DFT results

Cs2Ni3Sn5Bi2 (P6/mmm) | r2SCAN | heat of formation: -0.2 eV per atom
Li2CuN (P63/mmc) | r2SCAN | volumetric mass density: 4.24 g/cm³ | cohesive energy: 3.08 eV per atom | DOS at the Fermi level: 0.089 per eV per atom
ordered Cd0.5Zn0.5S (Pna21) | r2SCAN+rVV10 | volumetric mass density: 4.57 g/cm³ | formation energy ΔE_cp relative to the most competing phases: 4 meV per atom | cohesive energy: 3.17 eV per atom
KBe4AsSe3 (Amm2) | HSE06 | calculated VBM–CBM gap: 3.1 eV
GaZr4Se4S4 (F-43m) | PBE | magnetic moment: 0.0 μ_B/atom
CO2 (Cmce) | HSE06 | calculated VBM–CBM gap: 8.4 eV
Cs2HgSnPo4 (C222) | r2SCAN+rVV10 | mean atomic volume: 42 Å³ per atom
LaCuTiO4 (Cmme) | HSE06 | calculated VBM–CBM gap: 2.1 eV
Cr2ZrTe4 (C2/m) | PBE | maximum local magnetic moment: 3.25 μ_B | saturation magnetic polarisation J_s: 0.45 T | magnitude of the spin polarisation P at the Fermi energy: 21 % | FM stabilisation energy against the most favourable competing order: 46 meV per magnetic atom
TmCuSn (P63mc) | PBE | heat of formation: -0.6 eV per atom
NaTlTeSe2 (Cmc21) | HSE06 | calculated VBM–CBM gap: 1.0 eV
LuNbCo2Sb2 (I-42d) | PBE | calculated direct gap E_g^dir: 1.21 eV